According to WC, Cu₂SbTe (space group P-6m2, no. 187) has an atomic volume of 19.4 Å³ per atom. According to PBEsol+D3(BJ), AsCd₄P₂Rb (space group R-3m, no. 166) has an incompressibility of 49 GPa. At the GFN1-xTB (tight binding) level, Pb3HgTe4 (space group P4/mmm) shows a min. optical phonon freq. at Γ (imag. as negative) of 25.30 cm⁻¹. At the DFT-PBEsol level, SrYAuS3 (space group Cmcm) shows a min. optical phonon freq. at Γ (imag. as negative) of 24.88 cm⁻¹, a relative permittivity εr (electronic contribution, averaged over directions) of 7.523 and a long-wavelength index of refraction (isotropic average) of 2.743.